DFT results

rev-vdW-DF2 predicts that Ge3Ta5C5Sn3 (P3m1) (at 4 GPa) has a lattice constant a of 3.289 Å, a lattice constant c of 29.29 Å, a density of 9.312 g/cm³, a mean distance to the nearest neighbour of 2.212 Å, a shortest distance from Ta to its first shell of neighbours of 2.029 Å and a longest distance from Ta to its first shell of neighbours of 2.738 Å. DFT-PBEsol predicts that In3Ga2AlP6 (P3m1) has an electron effective mass of 0.11 electron masses. DFT (LDA) gives Cu3AgBr4 (P-43m) a lowest optical phonon at the zone centre (negative if imaginary) of 20.13 cm⁻¹. LAK predicts that RuCo2Ni2Si10 (I4mm) has a density of states within about 0.4 eV of the Fermi level of 0.259 states/eV per atom. rigid-ion Morse (force field) gives Ba3Ti2O7 (Fmm2) (remark: doubtful) a volume of 14.3 Å³ per atom. SevenNet-0 (machine-learned potential) gives vacancy-ordered double perovskite K2SnBr6 (Fm-3m) (ε_biax = -0.8% in the (001) plane) an energy relative to the unstrained cell of 0.178 meV/atom and a mean in-plane stress, positive in tension of -0.106 GPa. PET-OMat-S (machine-learned potential) predicts that HfWO5 (Amm2) has a lowest optical phonon at the zone centre (negative if imaginary) of -26.00 cm⁻¹. DFT-PBEsol gives KCuVN2 (P-4m2) (under uniaxial strain of +2% in the [110] direction) a lattice constant a of 3.524 Å, a lattice constant c of 6.119 Å, a density of 3.970 g/cm³, a mean distance to the nearest neighbour of 2.141 Å, a shortest distance from V to its first shell of neighbours of 1.981 Å and a longest distance from V to its first shell of neighbours of 1.981 Å.